Task: estimate the r²SCAN+rVV10 with HSE06 band edges result for the SiC(100) (F-43m)/Ge(100) heterojunction, lattice match 2.
Answer: valence band offset (SiC relative to Ge) -1.79 eV and conduction band offset (SiC relative to Ge) -0.232 eV